Q: What does r²SCAN-D4/SMD//B3LYP-D4 give for Ge–Ge scission by F⁻ in aqueous media (germanium modeled as the GeH₂(GeH₃)–GeH₃ cluster) (1 extra explicit H2O, etchant concentration 1 mol/L, direct, adduct-free) (remark: this method missed its lab check; with so few waters the separated reactants lie too high, so the etchant seems too reactive)?
A: The ΔG of the reactant complex vs. separated reactants (25 °C) is 23.2 kJ mol⁻¹, the G(intermediate) − G(separated reactants) at 25 °C (bond broken, new group on the center) is 95.2 kJ mol⁻¹, the Gibbs free energy ΔG at 25 °C of the second transition state, in which the Ge–O bond forms and hydrogen is transferred, referenced to infinitely separated reactants is 109.6 kJ mol⁻¹ and the free energy of the product complex with respect to the isolated reactants at 25 °C is 50.3 kJ mol⁻¹.

Q: What does ωB97M-V/C-PCM//B3LYP-D4 give for H₃PO₄-induced Sn–O bond scission in Sn(OH)₃-OSi(OH)₃ (a cluster representing tin silicate) in water (microsolvated by 3 extra waters, 1 mol/L etchant, metal binds the entering ligand first) (remark: this method missed its lab check; includes the metal's uptake of water; the metal may hold too few waters; forms with a further bridge, which can be much lower, were left out)?
A: The ΔG of the reactant complex vs. separated reactants (25 °C) is -39.6 kJ mol⁻¹ and the Gibbs energy of activation for TS1 measured from the separated reactants (Sn-O formation and H transfer, 25 °C) is -19.3 kJ mol⁻¹.

Task: estimate the ωB97M-V/SMD//B3LYP-D4 result for the aqueous cleavage of the Si-O bond of Si(OH)F2-OSiH3 (a cluster model of SiO2) by acid hydrolysis with H3O⁺ (6 further explicit waters, etchant at 1 mol/L, associative path) (remark: this method missed its lab check; probably too high, as the hydronium must stay beside the bond).
Answer: ΔG of the reactant complex vs. separated reactants (25 °C) 23.0 kJ mol⁻¹, ΔG‡(TS1) vs. separated reactants (Si–O formation, 25 °C) 45.2 kJ mol⁻¹, G(first intermediate, adduct) − G(separated reactants) at 25 °C 30.6 kJ mol⁻¹, relative Gibbs energy of TS2 (hydrogen transfer, 25 °C, separated reactants as zero) 41.7 kJ mol⁻¹, ΔG(separated reactants → adduct Int2) at 25 °C 34.8 kJ mol⁻¹ and G_rel of the 3rd TS (H transfer, T = 25 °C, zero at separated reactants) 59.9 kJ mol⁻¹

Q: What does ωB97M-V/SMD//B3LYP-D4 give for the aqueous cleavage of the Si-Cl bond of Si(OSiH3)(OH)2-Cl (a cluster model of SiO2 with leftover Cl) by HF (3 further explicit waters, etchant at 1 mol/L, associative path) (remark: this method missed its lab check)?
A: The ΔG of the reactant complex vs. separated reactants (25 °C) is 17.1 kJ mol⁻¹.

Task: estimate the ωB97M-V/SMD//B3LYP-D4 result for the aqueous cleavage of the Si-H bond of SiH2(GeH3)-H (a cluster model of SiGe) by F⁻ with NH4⁺ (3 further explicit waters, etchant at 1 mol/L, its parts already together, associative path) (remark: this method missed its lab check).
Answer: ΔG of the reactant complex vs. separated reactants (25 °C) 33.5 kJ mol⁻¹, ΔG‡(TS1) vs. separated reactants (Si–F formation, 25 °C) 66.1 kJ mol⁻¹, Gibbs free energy of the intermediate (adduct) relative to the separated reactants at 25 °C 45.8 kJ mol⁻¹, ΔG‡ of TS2 (Si–H scission with H transfer, 25 °C) measured from the separated reactants 95.0 kJ mol⁻¹ and free energy of the product complex with respect to the isolated reactants at 25 °C -22.5 kJ mol⁻¹

Q: What does PBE0-D3(BJ)/SMD//B3LYP-D4 give for Sn-O bond scission in SnF₃-OSi(OH)₃ (Sn silicate cluster model) by H₂O₂ in water without O-O bond cleavage (microsolvated by 3 extra waters, 1 mol/L etchant, metal binds the entering ligand first) (remark: this method missed its lab check; includes the metal's uptake of water; the metal may hold too few waters; forms with a further bridge, which can be much lower, were left out)?
A: The ΔG of the reactant complex vs. separated reactants (25 °C) is -103.0 kJ mol⁻¹, the ΔG‡(TS1) vs. separated reactants (Sn–O formation, 25 °C) is -50.9 kJ mol⁻¹, the Gibbs free energy of the first intermediate (bond intact, new non-water ligand on the metal) relative to the separated reactants at 25 °C is -97.1 kJ mol⁻¹, the ΔG(TS2, 2 H transfers) vs. separated reactants at 25 °C is -82.5 kJ mol⁻¹, the G_rel of intermediate 2 after coordination of a new non-water ligand to the metal and before bond cleavage (25 °C, reference: separated reactants) is -87.7 kJ mol⁻¹ and the relative Gibbs energy of TS3 (Sn-O scission, 25 °C, separated reactants = 0) is -32.0 kJ mol⁻¹.

Task: estimate the PBE0-D3(BJ)/SMD//B3LYP-D4 result for hydrolytic Si–O bond scission of Si(OH)₃-OH by H₃O⁺ in aqueous acid (extra explicit waters: 4, etchant: 1 M, mechanism: associative) (remark: this method missed its lab check; probably too high, as the hydronium must stay beside the bond).
Answer: ΔG of the reactant complex vs. separated reactants (25 °C) 22.5 kJ mol⁻¹, Gibbs free energy of the intermediate (adduct) relative to the separated reactants at 25 °C 63.4 kJ mol⁻¹, Gibbs energy change from the separated reactants to transition state 2 (Si–O bond scission accompanied by 2 hydrogen transfers) at 25 °C 67.4 kJ mol⁻¹ and free energy of the product complex with respect to the isolated reactants at 25 °C 13.5 kJ mol⁻¹

Q: What does ωB97M-V/C-PCM//B3LYP-D4 give for Si–Si oxidation by ClO⁻(aq) in silicon modeled as the SiH(SiH₃)(OH)-SiH₃ cluster (concerted oxidation with 3 additional explicit waters, etchant concentration 1 mol L⁻¹) (remark: this method missed its lab check)?
A: The ΔG of the reactant complex vs. separated reactants (25 °C) is 13.5 kJ mol⁻¹, the Gibbs energy of the transition state relative to the separated reactants (2 Si-O bonds form, Si-Si breaks and O-Cl breaks, 25 °C) is 35.8 kJ/mol and the free energy of the product complex with respect to the isolated reactants at 25 °C is -499.2 kJ mol⁻¹.

Q: What does PBE0-D3(BJ)/SMD//B3LYP-D4 give for the Si–Si cleavage step in silicon wet etching by aqueous HF with H₃O⁺ (cluster model SiHF₂-SiH₃) (associative mechanism, 3 additional explicit waters, preformed etchant complex at 1 mol/L) (remark: this method missed its lab check)?
A: The ΔG of the reactant complex vs. separated reactants (25 °C) is 37.7 kJ mol⁻¹, the ΔG‡(TS1) vs. separated reactants (Si–F formation, 25 °C) is 40.8 kJ mol⁻¹, the Gibbs free energy of the intermediate (adduct) relative to the separated reactants at 25 °C is 42.2 kJ mol⁻¹, the free energy of the second transition state (Si–Si bond breaking with hydrogen transfer) with respect to the isolated reactants at 25 °C is 115.4 kJ mol⁻¹ and the free energy of the product complex with respect to the isolated reactants at 25 °C is -65.8 kJ mol⁻¹.

Task: estimate the ωB97M-V/SMD//B3LYP-D4 result for Si-H bond oxidation by H₂O₂ together with HCl in water, with the Si(OSiH₃)₂(SiH₃)-H cluster representing silicon's native oxide (one-step oxidation by 1 molar preassociated etchant with 3 added explicit waters) (remark: this method missed its lab check).
Answer: ΔG of the reactant complex vs. separated reactants (25 °C) 33.9 kJ mol⁻¹, Gibbs free energy of activation relative to the separated reactants at 25 °C (Si–O and H–O forming, Si–H and O–O breaking, 2 H transferred) 126.1 kJ mol⁻¹ and free energy of the product complex with respect to the isolated reactants at 25 °C -441.4 kJ mol⁻¹

Task: estimate the PBE0-D3(BJ)/SMD//B3LYP-D4 result for the aqueous cleavage of the Si-N bond of the silicon oxynitride cluster model Si(OSiH₃)₃-NHSiH₃ by F⁻ with NH₄⁺ (associative mechanism, 3 additional explicit waters, preformed etchant complex at 1 mol/L) (remark: this method missed its lab check).
Answer: ΔG of the reactant complex vs. separated reactants (25 °C) 29.2 kJ mol⁻¹, ΔG‡(TS1) vs. separated reactants (Si–F formation, 25 °C) 46.4 kJ mol⁻¹, G(first intermediate, adduct) − G(separated reactants) at 25 °C 25.8 kJ mol⁻¹, relative Gibbs energy of TS2 (hydrogen transfer, 25 °C, separated reactants as zero) 53.6 kJ mol⁻¹, ΔG(separated reactants → adduct Int2) at 25 °C 29.4 kJ mol⁻¹ and relative Gibbs energy of TS3 (Si-N scission, 25 °C, separated reactants = 0) 54.2 kJ mol⁻¹

Task: estimate the ωB97M-V/SMD//B3LYP-D4 result for Ge(OH)₃–OGe(OH)₃ + H₃O⁺(aq) (Ge–O acid hydrolysis, GeO₂ cluster model) (extra explicit waters: 6, etchant: 1 M, mechanism: associative) (remark: this method missed its lab check; probably too high, as the hydronium must stay beside the bond).
Answer: ΔG of the reactant complex vs. separated reactants (25 °C) 17.5 kJ mol⁻¹, ΔG‡(TS1) vs. separated reactants (Ge–O formation, 25 °C) 40.3 kJ mol⁻¹, G(first intermediate, adduct) − G(separated reactants) at 25 °C 34.0 kJ mol⁻¹, relative Gibbs energy of TS2 (hydrogen transfer, 25 °C, separated reactants as zero) 38.9 kJ mol⁻¹, ΔG(separated reactants → adduct Int2) at 25 °C 36.4 kJ mol⁻¹ and G_rel of the 3rd TS (H transfer, T = 25 °C, zero at separated reactants) 41.8 kJ mol⁻¹

Task: estimate the LC-ωPBE-D3(BJ)/SMD//B3LYP-D4 result for aqueous Ta-O scission with HF₂⁻ as the etching species (TaO(OH)₂-OTaO(OH)₂ cluster for Ta₂O₅) (microsolvated by 4 extra waters, 1 mol/L etchant, metal binds the entering ligand first) (remark: this method missed its lab check; includes the metal's uptake of water; the metal may hold too few waters; forms with a further bridge, which can be much lower, were left out).
Answer: ΔG of the reactant complex vs. separated reactants (25 °C) -102.1 kJ mol⁻¹, ΔG‡(TS1) vs. separated reactants (Ta–F formation, 25 °C) -65.6 kJ mol⁻¹, Gibbs free energy of the first intermediate (bond intact, new non-water ligand on the metal) relative to the separated reactants at 25 °C -134.7 kJ mol⁻¹, G_rel of intermediate 2 after coordination of a new non-water ligand to the metal and before bond cleavage (25 °C, reference: separated reactants) -158.2 kJ mol⁻¹, relative free energy of TS3 (2 H transfers, 25 °C, isolated reactants = 0) -113.4 kJ mol⁻¹ and Gibbs energy ΔG at 25 °C of the third intermediate referenced to the separated reactants (uncleaved bond, new ligand other than water at the metal centre) -138.4 kJ mol⁻¹

Q: What does r²SCAN-D4/SMD//B3LYP-D4 give for the aqueous oxidation of the Ge-Ge bond of GeH3-GeH3 (a cluster model of germanium) by peracetic acid with HF (one-step oxidation by 1 molar preassociated etchant with 3 added explicit waters) (remark: this method missed its lab check)?
A: The ΔG of the reactant complex vs. separated reactants (25 °C) is 27.8 kJ mol⁻¹, the Gibbs free energy of activation from the separated reactants, 2 × Ge–O formed, Ge–Ge and O–O broken, H transferred, T = 25 °C is 95.7 kJ mol⁻¹ and the free energy of the product complex with respect to the isolated reactants at 25 °C is -332.7 kJ mol⁻¹.

Task: estimate the r²SCAN-D4/SMD//B3LYP-D4 result for the aqueous cleavage of the Sn-O bond of Sn(OH)3-OZn(OH)(H2O)2 (a cluster model of an oxide of In, Ga, Zn or Sn, such as IGZO or ITO) by HF2⁻ (3 further explicit waters, etchant at 1 mol/L, a path on which the metal first binds the new group) (remark: this method missed its lab check; includes the metal's uptake of water; the metal may hold too few waters; forms with a further bridge, which can be much lower, were left out).
Answer: ΔG of the reactant complex vs. separated reactants (25 °C) -113.8 kJ mol⁻¹

Q: What does r²SCAN-D4/SMD//B3LYP-D4 give for the splitting of the silicon–nitrogen bond of SiF₂-NH in the SiF₂NH(SiH₂NH)₃ ring, a molecular model of silicon nitride, on reaction with HF in water (extra explicit waters: 3, etchant: 1 M, mechanism: associative) (remark: this method missed its lab check)?
A: The ΔG of the reactant complex vs. separated reactants (25 °C) is 22.4 kJ mol⁻¹, the Gibbs energy of activation for TS1 measured from the separated reactants (Si-F formation and H transfer, 25 °C) is 30.6 kJ mol⁻¹, the G(first intermediate, adduct) − G(separated reactants) at 25 °C is -5.1 kJ mol⁻¹, the relative Gibbs energy of TS2 (hydrogen transfer, 25 °C, separated reactants as zero) is 0.4 kJ mol⁻¹, the ΔG(separated reactants → adduct Int2) at 25 °C is -13.7 kJ mol⁻¹ and the Gibbs free energy of TS3 (Si-O bond formation) relative to the separated reactants at 25 °C is 14.3 kJ mol⁻¹.

Q: What does DLPNO-CCSD(T)/CBS//B3LYP-D4 plus ωB97M-V/SMD solvation give for the aqueous cleavage of the Si-O bond of Si(OH)3-OH by OH⁻ (1 further explicit water, etchant at 1 mol/L, associative path) (remark: this method missed its lab check; with so few waters the separated reactants lie too high, so the etchant seems too reactive)?
A: The ΔG of the reactant complex vs. separated reactants (25 °C) is -28.7 kJ mol⁻¹, the Gibbs energy of activation for TS1 measured from the separated reactants (Si-O formation and H transfer, 25 °C) is 22.6 kJ mol⁻¹, the Gibbs free energy of the intermediate (adduct) relative to the separated reactants at 25 °C is -15.5 kJ mol⁻¹, the free energy of the second transition state (Si–O bond breaking and hydrogen transfer) with respect to the isolated reactants at 25 °C is 22.4 kJ mol⁻¹ and the free energy of the product complex with respect to the isolated reactants at 25 °C is -27.6 kJ mol⁻¹.

Task: estimate the PBE0-D3(BJ)/SMD//B3LYP-D4 result for aqueous Y-O scission with the HF/H₃O⁺ pair as the etchant (YF₂(H₂O)-OY(OH)₂(H₂O) cluster for Y₂O₃) (reactants plus 3 explicit H2O, preformed etchant complex conc. 1 M, incoming group attaches to the metal first) (remark: this method missed its lab check; includes the metal's uptake of water; the metal may hold too few waters; forms with a further bridge, which can be much lower, were left out).
Answer: ΔG of the reactant complex vs. separated reactants (25 °C) -170.5 kJ mol⁻¹

Task: estimate the r²SCAN-D4/SMD//B3LYP-D4 result for the aqueous-phase reaction of HF with Si(OH)₃-Si(SiH₃)₃ (Si cluster model) that breaks the Si-Si bond (extra explicit waters: 3, etchant: 1 M, mechanism: associative) (remark: this method missed its lab check).
Answer: ΔG of the reactant complex vs. separated reactants (25 °C) 11.1 kJ mol⁻¹, ΔG‡(TS1) vs. separated reactants (Si–F formation, 25 °C) 49.1 kJ mol⁻¹, G(first intermediate, adduct) − G(separated reactants) at 25 °C 40.0 kJ mol⁻¹, ΔG_TS2 (Si-Si breaking, T = 25 °C, relative to the free reactants) 47.6 kJ mol⁻¹, second-intermediate free energy referenced to the free reactants (bond broken, entering group bonded to the centre, 25 °C) 20.9 kJ mol⁻¹ and free energy of the product complex with respect to the isolated reactants at 25 °C -92.0 kJ mol⁻¹

Task: estimate the r²SCAN-D4/SMD//B3LYP-D4 result for aqueous Si-O scission with H₂F₃⁻ as the etching species (Si(OSiH₃)₃-OH cluster for SiO₂) (extra explicit waters: 3, etchant: 1 M, mechanism: associative) (remark: this method missed its lab check).
Answer: ΔG of the reactant complex vs. separated reactants (25 °C) 20.5 kJ mol⁻¹

Task: estimate the r²SCAN-D4/SMD//B3LYP-D4 result for the aqueous oxidation of the Si-Ge bond of SiH2(GeH3)-GeH3 (a cluster model of SiGe) by H2O2 (1 further explicit water, etchant at 1 mol/L, one-step oxidation) (remark: this method missed its lab check).
Answer: ΔG of the reactant complex vs. separated reactants (25 °C) 27.7 kJ mol⁻¹, free energy of activation (ΔG‡) measured from the separate reactants for rupture of the Si-Ge and O-O bonds to give new Si-O and Ge-O bonds at 25 °C 133.6 kJ mol⁻¹ and free energy of the product complex with respect to the isolated reactants at 25 °C -388.5 kJ mol⁻¹

Task: estimate the r²SCAN-D4/SMD//B3LYP-D4 result for the aqueous cleavage of the Si-N bond of Si(NH2)(OH)2-N(SiH3)2 (a cluster model of silicon nitride) by two HF (3 further explicit waters, etchant at 1 mol/L, its parts already together, associative path) (remark: this method missed its lab check).
Answer: ΔG of the reactant complex vs. separated reactants (25 °C) -15.6 kJ mol⁻¹, ΔG‡(TS1) vs. separated reactants (Si–F formation, 25 °C) 6.6 kJ mol⁻¹, G(first intermediate, adduct) − G(separated reactants) at 25 °C -33.3 kJ mol⁻¹, Gibbs free energy ΔG at 25 °C of the second transition state, in which the Si–F bond forms and hydrogen is transferred, referenced to infinitely separated reactants -3.6 kJ mol⁻¹, ΔG(separated reactants → adduct Int2) at 25 °C -22.1 kJ mol⁻¹ and relative free energy of TS3 (2 H transfers, 25 °C, isolated reactants = 0) -21.6 kJ mol⁻¹

Q: What does PBE0-D3(BJ)/SMD//B3LYP-D4 give for the aqueous cleavage of the Ge-Si bond of GeH(OH)2-SiH3 (a cluster model of SiGe) by acid hydrolysis with H3O⁺ (3 further explicit waters, etchant at 1 mol/L, dissociative path) (remark: this method missed its lab check; probably too high, as the hydronium must stay beside the bond)?
A: The ΔG of the reactant complex vs. separated reactants (25 °C) is 19.9 kJ mol⁻¹, the first transition-state Gibbs energy relative to separated reactants, Ge–Si bond breaking and H transfer at 25 °C is 197.9 kJ mol⁻¹, the G_INT − ΣG(isolated reactants) at 25 °C for the bond-broken intermediate with the vacated site unoccupied is 145.8 kJ mol⁻¹ and the free energy of the product complex with respect to the isolated reactants at 25 °C is 10.0 kJ mol⁻¹.

Q: What does PBE0-D3(BJ)/SMD//B3LYP-D4 give for Si–N bond cleavage in the silicon nitride cluster model Si(NHSiH₃)(NH₂)₂-NHSiH₃ by two HF molecules in aqueous solution (associative mechanism, 3 additional explicit waters, preformed etchant complex at 1 mol/L) (remark: this method missed its lab check)?
A: The ΔG of the reactant complex vs. separated reactants (25 °C) is -17.3 kJ mol⁻¹, the Gibbs energy of activation for TS1 measured from the separated reactants (Si-F formation and H transfer, 25 °C) is 8.5 kJ mol⁻¹, the G(first intermediate, adduct) − G(separated reactants) at 25 °C is -47.3 kJ mol⁻¹, the ΔG(TS2, 2 H transfers) vs. separated reactants at 25 °C is -45.7 kJ mol⁻¹, the ΔG(separated reactants → adduct Int2) at 25 °C is -72.0 kJ mol⁻¹ and the Gibbs free energy of TS3 (Si-F bond formation) relative to the separated reactants at 25 °C is -33.4 kJ mol⁻¹.

Q: What does ωB97M-V/SMD//B3LYP-D4 give for aqueous oxidation of an edge Si(OH)₂-Si linkage in an H-terminated 10-atom Si cluster that represents the (100) surface, by H₂O₂ in the presence of HF (nonconcerted oxidation, 3 additional explicit H₂O, 1 M preformed etchant complex) (remark: this method missed its lab check)?
A: The ΔG of the reactant complex vs. separated reactants (25 °C) is 11.7 kJ mol⁻¹, the Gibbs free energy of the intermediate (adduct) relative to the separated reactants at 25 °C is 67.8 kJ mol⁻¹, the Gibbs energy at 25 °C of the 2nd TS (forming bond Si–O, breaking bonds Si–Si and O–O, 2 hydrogen transfers) minus that of the separated reactants is 85.6 kJ mol⁻¹ and the free energy of the product complex with respect to the isolated reactants at 25 °C is -510.0 kJ mol⁻¹.

Task: estimate the ωB97M-V/C-PCM//B3LYP-D4 result for F⁻-induced Si–O bond scission in the SiO₂ model cluster Si(OH)₂F-OSiH₃ in water (no added explicit waters, c(etchant) = 1 mol dm⁻³, via an associative pathway) (remark: this method missed its lab check; with so few waters the separated reactants lie too high, so the etchant seems too reactive).
Answer: ΔG of the reactant complex vs. separated reactants (25 °C) -49.2 kJ mol⁻¹, ΔG‡(TS1) vs. separated reactants (Si–F formation, 25 °C) -31.6 kJ mol⁻¹, Gibbs free energy of the intermediate (adduct) relative to the separated reactants at 25 °C -75.8 kJ mol⁻¹, Gibbs free energy change ΔG on going from the separated reactants to the second TS (Si–O scission) at 25 °C -8.1 kJ mol⁻¹ and free energy of the product complex with respect to the isolated reactants at 25 °C -36.0 kJ mol⁻¹

Task: estimate the r²SCAN-D4/SMD//B3LYP-D4 result for Si–Si bond cleavage in the silicon cluster model Si(OH)₃-Si(OH)₃ by OH⁻ in aqueous solution (extra explicit waters: 3, etchant: 1 M, mechanism: associative) (remark: this method missed its lab check).
Answer: ΔG of the reactant complex vs. separated reactants (25 °C) -27.4 kJ mol⁻¹, ΔG‡(TS1) vs. separated reactants (Si–O formation, 25 °C) 8.9 kJ mol⁻¹, G(first intermediate, adduct) − G(separated reactants) at 25 °C -1.7 kJ mol⁻¹, ΔG_TS2 (Si-Si breaking, T = 25 °C, relative to the free reactants) 37.2 kJ mol⁻¹, second-intermediate free energy referenced to the free reactants (bond broken, entering group bonded to the centre, 25 °C) -3.8 kJ mol⁻¹ and relative free energy of TS3 (2 H transfers, 25 °C, isolated reactants = 0) -10.7 kJ mol⁻¹

Task: estimate the r²SCAN-D4/SMD//B3LYP-D4 result for the H2C2O4-mediated scission of the Sn–O bond of the SnO₂ cluster model Sn(OH)₃-OSn(OH)₃ in water (microsolvated by 3 extra waters, 1 mol/L etchant, metal binds the entering ligand first) (remark: this method missed its lab check; includes the metal's uptake of water; the metal may hold too few waters; forms with a further bridge, which can be much lower, were left out).
Answer: ΔG of the reactant complex vs. separated reactants (25 °C) -90.7 kJ mol⁻¹, ΔG‡(TS1) vs. separated reactants (Sn–O formation, 25 °C) -91.8 kJ mol⁻¹, Gibbs free energy of the first intermediate (bond intact, new non-water ligand on the metal) relative to the separated reactants at 25 °C -119.0 kJ mol⁻¹, free energy of the second transition state (formation of the Sn–O bond) relative to the isolated reactants at 25 °C -93.7 kJ mol⁻¹, G_rel of intermediate 2 after coordination of a new non-water ligand to the metal and before bond cleavage (25 °C, reference: separated reactants) -165.3 kJ mol⁻¹ and free energy of the product complex with respect to the isolated reactants at 25 °C -137.4 kJ mol⁻¹

Task: estimate the r²SCAN-D4/SMD//B3LYP-D4 result for neutral aqueous hydrolysis of Al(OH)F(H₂O)–OAl(OH)₂(H₂O) (a cluster mimicking Al₂O₃) at the Al–O bond (3 extra explicit H2O, pure water, hydrolysis reaction) (remark: this method missed its lab check; includes the metal's uptake of water; the metal may hold too few waters; forms with a further bridge, which can be much lower, were left out).
Answer: ΔG of the reactant complex vs. separated reactants (25 °C) -30.4 kJ mol⁻¹ and free energy of the product complex with respect to the isolated reactants at 25 °C -20.4 kJ mol⁻¹

Q: What does PBE0-D3(BJ)/SMD//B3LYP-D4 give for the attack of the HO₂⁻ anion on the Si-N bond of the silicon nitride model cluster Si(NH₂)₂(OH)-N(SiH₃)₂ in aqueous solution, cleaving it with the O-O bond of the anion preserved (extra explicit waters: 3, etchant: 1 M, mechanism: associative) (remark: this method missed its lab check)?
A: The ΔG of the reactant complex vs. separated reactants (25 °C) is -9.1 kJ mol⁻¹, the ΔG‡(TS1) vs. separated reactants (Si–O formation, 25 °C) is 50.0 kJ mol⁻¹, the G(first intermediate, adduct) − G(separated reactants) at 25 °C is 3.6 kJ mol⁻¹, the ΔG(separated reactants → adduct Int2) at 25 °C is 52.6 kJ mol⁻¹, the relative Gibbs energy of TS3 (Si-N scission, 25 °C, separated reactants = 0) is 56.4 kJ mol⁻¹ and the free energy of the product complex with respect to the isolated reactants at 25 °C is -21.3 kJ mol⁻¹.

Task: estimate the ωB97M-V/C-PCM//B3LYP-D4 result for the aqueous cleavage of the Si-Si bond of SiH-Si at a corner of a ten-atom cage cut from silicon and capped with H, as on a (111) face (a cluster model of silicon) by acid hydrolysis with H3O⁺ (direct mechanism with no adduct intermediate, 3 additional explicit waters, etchant concentration 1 mol/L) (remark: this method missed its lab check; probably too high, as the hydronium must stay beside the bond).
Answer: ΔG of the reactant complex vs. separated reactants (25 °C) 43.6 kJ mol⁻¹, TS Gibbs energy relative to the separated reactants at 25 °C (Si-O formation, Si-Si rupture, H transfer) 204.3 kJ mol⁻¹ and free energy of the product complex with respect to the isolated reactants at 25 °C 14.7 kJ mol⁻¹

Q: What does ωB97M-V/C-PCM//B3LYP-D4 give for the breaking by water, helped by H₃PO₄, of the Si-Si bond of an edge SiH(OH)-Si on a ten-atom silicon cage capped with H (a (100)-face cluster model of silicon), in aqueous solution (extra explicit waters: 3, etchant: 1 M, mechanism: associative) (remark: this method missed its lab check)?
A: The ΔG of the reactant complex vs. separated reactants (25 °C) is 18.0 kJ mol⁻¹, the G(first intermediate, adduct) − G(separated reactants) at 25 °C is 100.4 kJ mol⁻¹, the ΔG_TS2 (Si-Si breaking, T = 25 °C, relative to the free reactants) is 106.0 kJ mol⁻¹, the second-intermediate free energy referenced to the free reactants (bond broken, entering group bonded to the centre, 25 °C) is 82.8 kJ mol⁻¹, the relative free energy of TS3 (2 H transfers, 25 °C, isolated reactants = 0) is 81.9 kJ mol⁻¹ and the free energy of the product complex with respect to the isolated reactants at 25 °C is -52.7 kJ mol⁻¹.